First-principles data

| formula | symmetry | case | theory | remark | ε<sub>⊥</sub> (normal to the (010) plane) [%] |
|---|---|---|---|---|---|
| CaCu<sub>3</sub>Zn<sub>2</sub> | Cmmm | biaxial ε<sub>∥</sub> = -3%, (010) plane | PBE | doubtful | 3.210 |